{"compound": "strontium selenate", "space_group": "#88", "system": "biaxial ε∥ = -1.5%, (001) plane", "method": "hybrid DFT (HSE06)", "calculated direct gap Eg,dir [eV]": 6.005}
{"compound": "As1 Ir2 Sb1 Se2", "space_group": "#4", "method": "r2SCAN0", "calculated direct gap Eg,dir [eV]": 2.969}